Computed values

HfB2 (hafnium diboride) in P6/mmm, #191, AlB2-type structure, in shear on (0001) along [2-1-10], other stresses relaxed / r²SCAN / deformation energy (21% strain in shear) 317.1 meV per atom / deformation energy (24.5% strain in shear) 409.6 meV per atom / deformation energy (28% strain in shear) 504.4 meV per atom / deformation energy (31.5% strain in shear) 598.2 meV per atom / deformation energy (35% strain in shear) 688.9 meV per atom
clean tantalum (110) surface, reaction NH3 → NH2* + H* (dissociative adsorption), 1.23 nm² cell / r2SCAN+rVV10 / transition-state Bader charge of the reacting N atom -1.27 e / transition-state Bader charge of the reacting H atom 0.03 e
wurtzite aluminium nitride in P63mc, #186, Hf_{Al}–V_{Al} pair, charge -1, spin 1/2, about C1 symmetry, nucleus: Al with 4 N at 1.87 to 1.89 Å, 1.87 Å from the atom with the most spin / HSE06 (remark: the isotropic part lacks core polarization) / ²⁷Al Fermi contact coupling A_iso -29.6 MHz / b(²⁷Al) = (A∥ − A_iso)/2 1.33 MHz
quartz (silicon(IV) oxide) in P3221, #154, Al_{Si}–Na_{i} pair, charge +1, spin 1/2, about C1 symmetry, nucleus: O with 2 Si at 1.61 to 1.62 Å, 4.97 Å from the atom with the most spin / DD-PBE0 on HSE06 geometries (remark: HSE06, which gave the structure, may spread the hole too far) / isotropic ¹⁷O HFCC -2.27 MHz / anisotropic ¹⁷O hyperfine coupling constant b (A∥ = a + 2b) -0.85 MHz / ¹⁷O quadrupole coupling constant -5.49 MHz / Voronoi spin population of the atom 0.004 electrons
Ir(CH2CHCH2)3(ads) → Ir(CH2CHCH2)2(CH2CCH2)(ads) + H(ads) on Ir(111) at a CH2CHCH2 precoverage of 3.1 nm⁻², 1.61 nm² cell / RPBE//rev-vdW-DF2 (remark: any barrier to entering the layer is left out) / transition-state energy relative to the gas-phase reactant 2.70 eV
amorphous SiOCN containing 11 atomic percent hydrogen (modeled as Si40O40N18C10H14), reaction Si-O + H2S → Si-SH + H-O of one molecule with one Si-O bond, at one 1.61 Å bond picked as typical, with the attacked Si bonded to 2 O, 1 N and 1 C, and the leaving O to 2 Si at an angle of 152° to the bond / r2SCAN+rVV10 (remark: not checked against measurements; the glass is a bond-switching model) / pre-reaction complex (PRC) formation energy from the free gas molecule and the empty glass host 0.43 eV
amorphous Ga-Zn-O with Ga:Zn = 1:5, Ga atom (bonded to 4 O; 3.61 Å from the defect) at an O vacancy (charge 0; the missing O was bonded to 4 Zn; nearest metals Zn at 1.5 Å, Zn at 1.7 Å, Zn at 2.4 Å, Zn at 2.9 Å and Zn at 3.0 Å) / HSE06 on r2SCAN geometries (remark: such values missed their lab check; a learned potential made the glass; includes a lasting rearrangement of the glass) / ⁷¹Ga NMR quadrupolar coupling parameter C_Q 13.1 MHz
cubic SrTiO3 (Pm-3m) with Ta/(Ta+Ti) = 6.25% (1.0×10²¹ cm⁻³), periodic array of neutral dopants, at the undoped r2SCAN lattice, no spin-orbit coupling / LAK on r2SCAN geometries (remark: the same calculation in HSE06 missed its lab check; forms that distort the whole host were lower) / electron effective mass from the plasma frequency (undoped host, rigid bands, same n) 0.769 m_e / bare plasma energy for the same number of electrons in the rigid bands of the undoped host 1.37 eV
amorphous In-Ga-Zn oxide (In:Ga:Zn = 1:3:2), H atom (neighbours Zn at 1.83 Å (which has 4 O), In at 1.97 Å (5 O); nearest O at 2.42 and 2.52 Å) at interstitial H (charge -1; as H on metal; nearest metals Zn at 1.8 Å, In at 2.0 Å, Zn at 2.6 Å, Ga at 2.8 Å and Ga at 2.9 Å) / HSE06 on r2SCAN geometries (remark: such values missed their lab check, which had only other elements; a learned potential made the glass; usually not the lowest form at this charge) / ²H NMR quadrupolar coupling parameter C_Q -0.027 MHz / quadrupolar asymmetry parameter ηQ 0.84
hydroxylated monoclinic ZrO2(-111), with 4.5 bridging OH per nm², C atom (bonded to 3 H and Al; C-Al 1.98 Å) of intact adsorbed AlMe2(OiPr), coverage 0.75 per nm² / r2SCAN on r2SCAN+rVV10 geometries (remark: a bond of the surface opens) / Bader atomic charge q(C) in the electronic ground state -0.64 e / Bader charge on core-ionised C, counting the hole's positive charge -1.33 e / core-hole-induced increase in the adsorbate's Bader electron count (overestimates CT) 0.11
solid Fe(C10H14N)2 (C10H14N has SMILES c1cc[c-](CN2CCCC2)c1), molecular crystal, space group Pbcn, 4 formula units per primitive cell / rev-vdW-DF2 (remark: this method missed its lab check on differences between like compounds; this functional's sublimation energies depend on the pseudopotentials) / static sublimation energy without vibrational contributions 154.3 kJ mol⁻¹ / latent heat of sublimation at 298 K, estimated by subtracting 2RT from the static energy 149.3 kJ mol⁻¹ / energy required to separate the crystal into isolated molecules frozen at their crystal geometry 159.4 kJ mol⁻¹ / monomer relaxation energy E(optimized) − E(crystal geometry) -5.1 kJ mol⁻¹
elementary step SiHCl3* → SiHCl2* + Cl* on the Co/Si-terminated CoSi(100) surface precovered by 2.6 acac nm⁻², 1.56 nm² cell, acac: acetylacetonate / rev-vdW-DF2 (remark: this method missed its lab check on clean surfaces' barriers; a lower path may have been missed; DFT didn't follow the whole path) / forward barrier Ea,fwd, referenced to the adsorbed reactant 1.12 eV / reverse activation energy relative to the separately adsorbed products 1.82 eV / transition-state energy relative to the gas-phase reactant 0.59 eV
Si(100)-(2×1), with one H on each dimer atom, band of the bend of CH bonded to two C (the 7th highest in wavenumber of 9 such; one mode per cell) at the reacting site after the step Si-H* + SiPh(OMe)3 → Si-SiPh(OMe)2* + MeOH, 1.2 nm² cell / rev-vdW-DF2 (remark: not checked against measurements; the product may have lower forms) / infrared band strength per cell for out-of-plane polarisation 0.0 km/mol
oxygen interstitial (O_i) in a-In-Ga-Zn-O with In:Ga:Zn = 2:3:1, at a site where it rests at charge 0 as a peroxide ion, with O bonded to Ga at 1.97 Å, In at 2.33 Å, In at 2.57 Å, and O bonded to In at 2.28 Å, In at 2.43 Å / r²SCAN (remark: a learned potential made the glass; not checked against measurements, and a related check on crystals missed; a single hole may be bound too weakly; one site in one model) / effective correlation energy U_eff -0.46 eV
the aqueous cleavage of the Si-O bond of Si(CH3)F2-OSiH3 (a cluster model of a low-k organosilicate) by HF2⁻, 3 further explicit waters, etchant at 1 mol/L, associative path / PBE0-D3(BJ)/SMD//B3LYP-D4 (remark: this method missed its lab check) / Gibbs energy change ΔG for forming the prereaction complex from the separated reactants at 25 °C 32.7 kJ mol⁻¹ / free energy of the Si–F bond-forming transition state TS1 relative to the isolated reactants at 25 °C 48.1 kJ mol⁻¹ / relative free energy ΔG of the adduct IM1 at 25 °C (separated reactants taken as zero) 29.5 kJ mol⁻¹ / Gibbs free energy of the second intermediate (adduct) relative to the separated reactants at 25 °C 42.0 kJ mol⁻¹ / ΔGPC relative to isolated reactants (T = 25 °C) 16.7 kJ mol⁻¹
SiH3Cl* → SiH2Cl* + H* step on a RhSi(011) surface (MnP type, b < a < c) terminated by Si and precovered with 12.6 Si atoms per nm², 1.58 nm² cell / harmonic transition-state theory on r2SCAN+rVV10//rev-vdW-DF2 (remark: the same calculation in rev-vdW-DF2 missed its lab check on clean surfaces' barriers; the search may have missed a lower arrangement of the layer) / decadic logarithm of the forward rate coefficient in s⁻¹ at 200 °C 8.6 / decadic logarithm of the forward rate coefficient in s⁻¹ at 300 °C 9.1 / decadic logarithm of the forward rate coefficient in s⁻¹ at 400 °C 9.5 / log10 of the reverse rate coefficient in s⁻¹ per surface site at 300 °C, for unit coverages of the reacting species 1.6 / log10 of the reaction probability per incident gas molecule at 300 °C -3.0
Pca2₁ ZrO2 with Mg on 6.25% and Mo on 6.25% of the cation sites, stress-free, one quasi-random Zr28Mg2Mo2O64 cell, uniform polarization reversal with oxygen crossing the cation planes, through Pbcm / PBEsol (remark: the same calculation in r2SCAN+rVV10 missed its lab check; real films switch at far lower fields) / forward intrinsic coercive field (maximum-slope estimate from the switching path) 13.7 MV/cm / theoretical intrinsic coercivity from the steepest slope of the polarization-reversal path, backward 12.7 MV/cm
Pd2Si (dipalladium silicide) in P-62m, #189, neutral V_{Pd} / PBEsol on r2SCAN geometries (remark: not checked against measurements) / E_f (bulk Pd reference) 1.71 eV
Rh (metallic rhodium) in Fm-3m, #225, cleavage through a sheet of interstitial He in the (111) plane, 4.0 He per nm² or 1 per 4 primitive cells of the plane, neutral cell, cut between atomic planes 2.19 Å apart / r²SCAN (remark: r2SCAN probably overstates the clean faces' magnetism) / unrelaxed separation energy at an opening displacement of 0.25 Å 0.219 J m-2 / unrelaxed separation energy at an opening displacement of 0.45 Å 0.539 J m-2 / unrelaxed separation energy at an opening displacement of 0.65 Å 0.872 J m-2 / unrelaxed separation energy at an opening displacement of 0.9 Å 1.246 J m-2 / unrelaxed separation energy at an opening displacement of 1.4 Å 1.784 J m-2 / unrelaxed separation energy at an opening displacement of 2.2 Å 2.207 J m-2
reaction Ru(acac)3* → Ru(CH3C(O)CC(CH3)O)(acac)2* + H* on Al-terminated RuAl(100) precovered with 14.9 Al per nm², 1.61 nm² cell, acac: acetylacetonate / rev-vdW-DF2 (remark: this method missed its lab check on clean surfaces' barriers; the barrier may be far too high, as the path may not begin at the reactant's lowest pose; the layer is metastable; the barrier may be too low, as DFT didn't follow the whole path; it binds differently on the clean surface) / change in apparent activation energy relative to the clean surface, both measured from the gas phase -0.62 eV
SiH3SiH2SiH2 adsorbed on Ni-terminated δ-Ni2Si(100) (axes b < a < c) precovered with 22.9 Ni per nm², 1.05 nm² cell / rev-vdW-DF2 / shortest adsorbate-to-substrate Si–Ni bond distance 2.22 angstrom / shortest adsorbate-to-substrate H–Ni bond distance 1.58 angstrom / longest Si-H bond length in the adsorbate 1.71 angstrom / r_max(Si–Si), adsorbate-internal bonds 2.35 angstrom
RhCl(CO)* → RhCl* + CO* step on a mixed Al/Rh-terminated RhAl(110) slab carrying 4.0 co-adsorbed Cl per nm², 1.01 nm² cell / harmonic transition-state theory on RPBE//rev-vdW-DF2 (remark: the barrier may be too high, as the path starts above the reactants' lowest state) / log10 of the reverse rate coefficient in s⁻¹ per surface site at 300 °C, for unit coverages of the reacting species 6.9
amorphous Ga-Zn-O with Ga:Zn = 5:1, O atom (neighbours Ga at 1.85 Å (which has 5 O), Ga at 1.90 Å (3 O), Zn at 1.97 Å (5 O); 3.24 Å from the defect) at an O vacancy (charge 0; the missing O was bonded to 3 Ga; nearest metals Ga at 1.5 Å, Ga at 1.7 Å, Ga at 2.9 Å, Ga at 3.0 Å and Zn at 3.5 Å) / r²SCAN (remark: such values missed their lab check; a learned potential made the glass) / ¹⁷O NMR quadrupolar coupling parameter C_Q 5.78 MHz / quadrupolar asymmetry parameter ηQ 0.37
amorphous In-Ga-Zn-O (In:Ga:Zn = 1:2:1), O atom (bonded to 1 In and 2 Ga; 3.90 Å from the defect) at interstitial H (charge +1; as a hydroxyl; nearest metals Ga at 2.5 Å, Zn at 2.5 Å, Zn at 2.6 Å, In at 2.8 Å and Ga at 3.0 Å) / r²SCAN (remark: such values missed their lab check; a learned potential made the glass) / ¹⁷O NMR quadrupolar coupling parameter C_Q 4.71 MHz / quadrupolar asymmetry parameter ηQ 0.24